DFT results

Formula & Space group & Case & Method & Remark & Calculated widest gap near the Fermi level [eV] & Calculated gap between filled and empty levels [eV] & experiment \\
\hline
Nb$_2$O$_5$ & C2/m, no. 12 & Co substitutional on Nb (CoNb), x_Co = 25% & SCAN0 & doubtful: the cells may be in different spin or electronic states, so their differences needn't come from the stated change & 2.680 & 2.680 & undoped Nb2O5 (orthorhombic, Pbam): band gap 3.5 eV \\
Sc$_6$ZnGeN$_8$ & P$\bar{4}$2m, no. 111 & - & DD-RSH-CAM & - & 3.393 & 3.393 & - \\